Computed values

Within DFT-PBEsol, NaHF2 (R-3m) (at 2 GPa) is found to have a bulk modulus of 45 GPa. Within MACE-MPA-0 (machine-learned potential), rhombohedral ZnSiO3 (R-3c, rhombohedral) is found to have a bulk modulus of 106 GPa. Experiment gives ZnSiO3 (ilmenite) a bulk modulus of 216 GPa (K' assumed 4, static compression XRD). Within DFT-PBEsol, cubic LiHgP (lithium mercury phosphide) (F-43m, cubic) is found to have a bulk modulus of 61 GPa. Within PET-OMat-S (machine-learned potential), NaCl-type SnSb is found to have a bulk modulus of 48 GPa. cubic MoH2 (molybdenum hydride) (Fm-3m, cubic) was studied in DFT-PBEsol, where its bulk modulus equals 226 GPa. tetragonal AlIn2P2As (I-4m2, tetragonal) was studied in DFT-PBEsol, where its bulk modulus equals 69 GPa. trigonal B2NP (P3m1, trigonal) was studied in GFN1-xTB (tight binding), where its bulk modulus equals 218 GPa. trigonal VMoC (vanadium molybdenum carbide) (P3m1, trigonal) was studied in DFT (r2SCAN), where its bulk modulus equals 260 GPa.